According to rev-vdW-DF2, the reaction AlH3(N(CH3)3)* → AlH2(N(CH3)3)* + H* on Al-terminated Al3Ta(110) precovered with 7.2 Br per nm² (simulation cell of 1.4 nm² in the surface plane) (remark: the layer has a lower arrangement that the search missed; the surface itself rearranges; may include a further rebuilding of the surface) has a stretched Al-H bond length in the TS geometry (bond breaking) of 2.33 angstrom, a TS imaginary mode frequency with a frozen slab (absolute value) of 240 cm-1, a q_ads(TS), net Bader charge of -0.72 e and a zero-point energy contribution to the forward activation barrier of 0.00 eV.